According to LDA on r²SCAN+rVV10 geometries, the TiN/Al₀.₆₇Sc₀.₃₃N/TiN stack in short circuit ((0001)-oriented wurtzite film, Ti-terminated (111) electrodes) (8 ML (cation planes), minority cation in zigzag chains, rocksalt TiN strained in-plane to the film, sharp interfaces, single domain, interfacial metal layer of the top electrode replaced by W, P pointing toward the top interface) (remark: not checked against measurements; the electrode is strained by up to 5.6%; an electrode reconstructed) has a ΔSBH_n (top interface, relative to unmodified) of -0.31 eV.
According to r²SCAN+rVV10, a shorted capacitor of polar (Pca21) Hf0.5Zr0.5O2 (001) between W(110) electrodes (8 cation planes thick, ordered alloy, bcc W strained to fit the film, abrupt single-domain model, polarization counted from cubic fluorite, with Mo in place of the metal of the electrode's first plane at its top interface, polarized toward the top interface) (remark: not checked against measurements) has a ΔSBH_n (top interface, relative to unmodified) of -0.43 eV.
According to PBEsol on r²SCAN+rVV10 geometries, the Ru/o-Hf₀.₅Zr₀.₅O₂/Ru stack in short circuit ((111)-oriented Pca2_1 film, (0001)-oriented metal) (6-cation-plane ordered-alloy film, hcp Ru electrodes strained to the film's in-plane lattice, abrupt monodomain model, P referenced to cubic fluorite, top electrode's interfacial plane replaced by Pt, polarization directed toward the top interface) (remark: not checked against measurements) has a ΔSBH_n (top interface, relative to unmodified) of 0.08 eV.